With r²SCAN, we obtain for hexagonal TaN (P-6m2) (WC-type structure) a Bader charge of Ta (on the site beside 6 N) of 1.64 e and a Bader charge of N (on the site beside 6 Ta) of -1.64 e.

With r²SCAN, we obtain for the Ta_{i} defect in monoclinic HfO2 (charge +1, atom: Ta with 7 O at 2.08 to 2.40 Å and 3 Hf at 2.57 to 2.83 Å, part of the defect) a net Bader charge on Ta in the ground state of 1.54 e.

With r²SCAN, we obtain for Ta on Pt's site at the coherent twin boundary on (111) in Pt (Fm-3m) a Q_Bader(Ta), site nearest the fault plane of 1.92 e, a nearest-neighbour distance of Ta at the site closest to the fault plane of 2.751 Å, a net atomic charge of Ta from Bader analysis, far from the fault of 1.92 e, a shortest bond length of Ta in the bulk-like region away from the fault of 2.746 Å and a V_rel (far from the fault) of 1.5 Å^3.

Calculations on one tantalum atom on an unsupported GaS monolayer with one sulfur vacancy on the upper side (where it lands from above) with r2SCAN+rVV10 yield a Bader partial charge of tantalum of 0.95 e, a Hirshfeld magnetic moment of Ta of 0.88 μB, a net spin magnetization of 1 μB, a shortest Ta-Ga distance of 2.52 Å and a shortest Ta-S distance of 2.54 Å.

With r²SCAN, we obtain for a Ta atom (bonded to 7 O at 1.90 to 2.21 Å; 5.4 Å into the amorphous Ta2O5 from the electrode's outer plane) in a stack of amorphous Ta2O5 between TiN(001) electrodes with 5.2 more O per nm² (remark: one small model of the interface) a Ta Bader charge (ground state) of 3.05 e.

Calculations on Ta_i in amorphous TaN (relaxed from the largest voids, mean over sites) with r²SCAN (remark: a learned potential made the glass) yield a Ta Bader charge at the local minimum of 1.60 e, a Bader volume of Ta at its equilibrium site of 13.2 Å^3, an on-site magnetic moment of tantalum in its relaxed configuration of 0.0 μB and an equilibrium distance between Ta and the closest atom of 2.05 Å.

With r2SCAN+rVV10, we obtain for single Ta atom on free-standing ML 1T-TiS2 with a top-bottom S vacancy pair at the shortest possible separation (where it lands) a Bader partial charge of tantalum of 1.09 e, a shortest Ta-S distance of 2.32 Å and a shortest Ta-Ti distance of 2.60 Å.

With r2SCAN+rVV10, we obtain for one Ta adatom on free-standing monolayer 1H-MoS2 with a 21.8° pentagon-heptagon tilt boundary containing S-S bonds (where it lands) a Bader partial charge of tantalum of 1.66 e, a Hirshfeld magnetic moment of Ta of 0.00 μB, a net spin magnetization of 1 μB, a shortest Ta-S distance of 2.45 Å and a shortest Ta-Mo distance of 2.68 Å.

With r²SCAN, we obtain for diffusion of interstitial Ta in cubic CoSi2 (Fm-3m) a QTAIM charge of Ta in the ground-state configuration of 1.10 e, a Ta magnetic moment in the lowest-energy configuration of 0.0 μB, a ground-state relaxation volume of 17.2 Å^3, a nearest tantalum-silicon separation in the lowest-energy state of 2.52 Å and a nearest tantalum-cobalt separation in the lowest-energy state of 2.63 Å.

Calculations on a Ta atom (bonded to 6 N at 2.14 to 2.32 Å and 1 Ta at 2.75 Å; 2.3 Å into the electrode from the electrode's outer plane) in a stack of TaN(001)/a-HfO2/TaN(001) stack with 4.8 extra O atoms per nm² with r²SCAN (remark: one small model of the interface; the stack has a lower, rebuilt form) yield a Ta Bader charge (ground state) of 1.84 e.

With r2SCAN on r2SCAN+rVV10 geometries, we obtain for a Ta atom (bonded to 5 F, and to Si of the surface) of intact adsorbed TaF5 on bare Si(100), with buckled dimers (p(2×2)) (coverage 0.85 per nm²) (remark: partly dissociated, with a bond stretched by over 18%) a Ta Bader charge (ground state) of 2.81 e.

With r2SCAN+rVV10, we obtain for single Ta atom on freestanding monolayer h-BN with one N vacancy (where it lands from below) a Bader partial charge of tantalum of 0.56 e, a Hirshfeld magnetic moment of Ta of 0.00 μB, a net spin magnetization of 0 μB and a shortest Ta-B distance of 2.17 Å.

With r²SCAN, we obtain for a Ta atom (bonded to 6 N at 2.14 to 2.26 Å; 4.4 Å into the electrode from the electrode's outer plane) in a stack of amorphous SiO2 between TaN(001) electrodes with 4.0 more O per nm² (remark: one small model of the interface) a Ta Bader charge (ground state) of 1.86 e.

With r2SCAN+rVV10, we obtain for Ta single atom on a free-standing 1H-WS2 monolayer with a single O-for-S substitution in the top S layer (where it lands from above) a Bader partial charge of tantalum of 1.36 e, a Hirshfeld magnetic moment of Ta of 0.74 μB, a net spin magnetization of 1 μB, a shortest Ta-O distance of 1.85 Å, a shortest Ta-S distance of 2.42 Å and a shortest Ta-W distance of 2.56 Å.

With r2SCAN on r2SCAN+rVV10 geometries, we obtain for a Ta atom (bonded to 5 Cl, and to O of the surface) of intact adsorbed TaCl5 on a-Al2O3 with OH coverage of 7.2 nm⁻² (coverage 0.90 per nm²) (remark: one small patch, and a learned potential made the glass; the surface is metastable, as it has a lower form; a bond of the surface opens) a Ta Bader charge (ground state) of 2.64 e, a Bader charge of Ta with the core hole (hole charge included) of 2.38 e and an adsorbate's uptake of Bader electrons in response to core ionisation (overstates the charge transfer) of 0.32.